InSbSeTe2 in R3m, 2D slab, 1 layer thick by r2SCAN+D3(BJ) (remark: doubtful) -> E_vac − E_VBM 5.6 eV
(11-20) ordered In0.25Ga0.75Sb surface in R3m, 4.5 Å slab by LDA -> E_vac − E_VBM 4.9 eV
Sn2Ge2SSe3 in Pm, sheet, 2 layers by LDA (remark: doubtful) -> E_vac − E_VBM 5.1 eV
InGaAl3As5 in R3m, (11-20) surface, 6.2 Å film by LDA -> E_vac − E_VBM 5.4 eV
(100) o-HfO2 surface in Pca2_1, 7.8 Å slab by PBE -> E_vac − E_VBM 7.0 eV
Bi2Te3 in R-3m, 2D slab, 1 layer thick by PBE+D3(BJ) -> E_vac − E_VBM 5.4 eV [measured: Bi2Te3 (R-3m): ionisation energy 5.3 eV (photoemission threshold)]
(100) ordered Ga0.4Al0.6As surface in I-4m2, 4.1 Å slab by rSCAN -> E_vac − E_VBM 5.8 eV
(11-20) SnPb4Te5 surface in R-3m, 9.1 Å slab by HSE06 -> E_vac − E_VBM 5.0 eV